formula, space group, system, functional, magnetization M [Bohr magnetons per atom]
CrCo5, P4/mmm, -, mBEEF, 1.3
Mn2Co3Pt4Ni3, P2/m, biaxially strained by +4.5% in the (001) plane, r2SCAN, 1.4